DFT results

compound  system  method  remark  segregation energy at the most favorable segregation site, referenced to the lowest-energy bulk Cu site (negative means segregation is favorable) [eV]
N solute at the fcc Cu Σ3 (112)[11̄0] STGB  1.6 solute atoms per nm²  r2SCAN meta-GGA  this method missed its lab check  -0.39